Simulation summary

(110) CdSr₂PAs surface (No. 36), film thickness 12.6 Å
functional: DFT (PBEsol)
calculated minimum direct band gap: 0.620 eV